Calculated properties

| compound | symmetry | system | theory | remark | mean phonon scattering rate at 2 THz due solely to defect-induced IFC changes [ns⁻¹] | mean phonon scattering rate at 3 THz due solely to defect-induced IFC changes [ns⁻¹] | mean phonon scattering rate at 4 THz due solely to defect-induced IFC changes [ns⁻¹] | mean phonon scattering rate at 6 THz due solely to defect-induced IFC changes [ns⁻¹] | mean phonon scattering rate at 8 THz due solely to defect-induced IFC changes [ns⁻¹] | mean phonon scattering rate at 12 THz due solely to defect-induced IFC changes [ns⁻¹] |
|---|---|---|---|---|---|---|---|---|---|---|
| 3C-carborundum | F-43m | W atom occupying a C lattice site, charge +2, W relaxed off the site, no free-carrier scattering, 1e20 defects/cm³ | HSE06 (partly with r2SCAN force constants) + T-matrix and Boltzmann transport | the same calculation in r2SCAN missed its lab check on dopants that give free carriers; the defect's scattering is probably a little low; from a small supercell, whose images affect the defect strongly | 0.29 | 1.7 | 7.1 | 140 | 190 | 130 |